First-principles data

Ce2 In1 Na3 S6 (space group C2/m) was studied in r²SCAN, where its electrons per atom (filled shells, Ce 5d) equals 1.7, its electrons per atom (filled shells, Ce 4f) equals 1.2, its band centre from the valence band top (filled shells, Ce 4f) equals -0.28 eV, its electrons per atom (filled shells, In 5s) equals 0.9, its band centre from the valence band top (filled shells, In 5s) equals -7.10 eV and its electrons per atom (filled shells, In 5p) equals 1.5. Within r²SCAN, Ir2 Se2 Y7 (space group Imm2) is found to have an electrons per atom (filled shells, Y 4d) of 2.0, a band centre from the Fermi level (filled shells, Y 4d) of -2.09 eV, an electrons per atom (filled shells, Ir 5d) of 8.1, a band centre from the Fermi level (filled shells, Ir 5d) of -2.71 eV, an electrons per atom (filled shells, Se 4p) of 4.7 and a band centre from the Fermi level (filled shells, Se 4p) of -4.55 eV. Within r²SCAN, In1 Ni4 Sn3 Sr2 (space group P-4m2) is found to have an electrons per atom (filled shells, Sn 5s) of 1.5, a band centre from the Fermi level (filled shells, Sn 5s) of -7.61 eV, an electrons per atom (filled shells, Sn 5p) of 3.2 and a band centre from the Fermi level (filled shells, Sn 5p) of -2.72 eV. Ca1 La1 Pd1 Rh1 (space group Amm2) was studied in r²SCAN, where its electrons per atom (filled shells, Pd 4d) equals 9.5 and its band centre from the Fermi level (filled shells, Pd 4d) equals -2.87 eV.